Calculated properties

rutile O2Sn, -1% [001] uniaxial strain | rigid-ion Morse (force field) | E(ε) − E(0) 1.344 meV/atom | σ_uniaxial (tensile > 0) -3.593 GPa